compound; space group; case; theory; substitution energy [eV]
hexagonal CaPd4Ga6; P-6m2, #187; point defect Ni_Pd (9-fold site), 1 of 12 replaced; r2SCAN+rVV10; 0.33
SrIrZn2; R3m; Pt substituting for Ir, 1 in 8; hybrid DFT (HSE06); -1.30